Computed values

Q: What does r2SCAN give for Ca3Hf2ZrO9 [Cmmm]?
A: The calculated band gap is 4.16 eV.

Q: What does PBEsol give for Cd2SnGeAs4 [I-42m]?
A: The bulk modulus B is 57 GPa.

Q: What does r2SCAN give for rhombohedral KNbO3 [R3m] (-2% biaxial strain in the (11-20) plane)?
A: The strain energy Es is 8.594 meV/atom and the mean in-plane normal stress in the tension-positive convention is -5.540 GPa.

Task: estimate the r2SCAN result for LiCu3O2 [P2].
Answer: average volume per atom 12.5 Å³/atom